Crystal, Space group, Case, Functional, Result
TbOH, F-43m, -, PBE, formation energy -2.26 eV per atom
HfTeSe, P3m1, -, HSE06, calculated least direct gap 1.34 eV
Mn₂Co₅Sb, P4/mmm, transition: Curie, "PBE linear response, Monte Carlo", Curie temperature by linear response 1048 K
BiCdO₃, P2₁/c, -, r2SCAN+D4, net magnetic moment 0.00 μB per atom
MnHfTaO₆, Pc, -, PBE, density 7.93 g/cm³; cohesive energy 6.80 eV/atom
Ca₂RuH₄, P4₂/mnm, -, r2SCANh, net magnetic moment 0.00 μB per atom
hexagonal Laves phase Mn2Co3Ge, P63/mmc, -, r²SCAN, largest atomic moment 3.84 μB; size of the spin polarisation at Fermi level 62 %; lead of parallel spins over the best other order 21.5 meV per magnetic atom
Y2ScIr, P21/c, -, r²SCAN, Bader charge of Ir -3.26 e